First-principles data

At the PBEsol level, NbCr7 (C2/m, no. 12) shows a computed band gap E_g of 0.00 eV.